Computed values

transition-state theory on optB88-vdW//r²SCAN+rVV10 gives the reaction [C5H4N]* + HfCp(NMe2)3 → NMe2* + [C5H4N]Hf(C5H5)(NMe2)2* (HfCp(NMe2)3 = (cyclopentadienyl)tris(dimethylamido)hafnium) at a full inhibitor layer of pyridine (bound by pyridine → C5H4N* + ½ H2; 4.7 per nm²), less one molecule per cell, on pristine W(110) (at a gas pressure of 10 Pa, in a 1.48 nm² simulation cell) (remark: not checked against measurements; a structure isn't fully relaxed; from a constrained structure, not a true saddle; with estimated vibrations) a decadic logarithm of the rate coefficient in s⁻¹ for reaction out of the adsorbed state at 250 °C of -22.0.
transition-state theory on rev-vdW-DF2//r²SCAN+rVV10 gives the reaction AsH3 → AsH2* + H* (opening one of the surface's Si-O bonds) on dried non-crystalline SiO2 featuring exposed, strained Si sites and free OH groups at an areal density of 1.4 nm⁻² (at a gas pressure of 10 Pa, in a 1.45 nm² simulation cell) (remark: this method missed its lab check on sticking probabilities; one patch of a glass that a learned potential made; the slab has a lower form; with estimated vibrations) a decadic logarithm of the rate coefficient in s⁻¹ for reaction out of the adsorbed state at 250 °C of 0.9.
transition-state theory on ωB97M-V//r²SCAN+rVV10 gives the reaction O-H* + Hf(MeCp)2Me(OMe) → O-Hf(MeCp)2Me* + MeOH (Hf(MeCp)2Me(OMe) = methoxo(methyl)bis(methylcyclopentadienyl)hafnium) at a full inhibitor layer of trimethoxy(propyl)silane (bound by Si(nPr)(OMe)3 + H* → SiC5H13O2* + CH4O; 2.5 per nm²) on amorphous HfO2 with 6.7 OH per nm² (1.19 nm² cell, gas at 10 Pa) (remark: not checked against measurements; a structure isn't fully relaxed; from a constrained structure, not a true saddle; one patch of a glass that a learned potential made; with estimated vibrations) a decadic logarithm of the rate coefficient in s⁻¹ for reaction out of the adsorbed state at 250 °C of -35.6.
transition-state theory on rev-vdW-DF2//r²SCAN+rVV10 gives the reaction [S]* + Hf(NMe2)4 → NMe2* + [S]Hf(NMe2)3* (Hf(NMe2)4 = tetrakis(dimethylamido)hafnium) at a full inhibitor layer of benzenethiol (bound by PhSH → C6H5* + S* + ½ H2; 1.9 per nm²) on pristine Ru(0001) (at a gas pressure of 10 Pa, in a 1.57 nm² simulation cell) (remark: not checked against measurements; from a constrained structure, not a true saddle; with estimated vibrations) a decadic logarithm of the rate coefficient in s⁻¹ for reaction out of the adsorbed state at 250 °C of -6.5.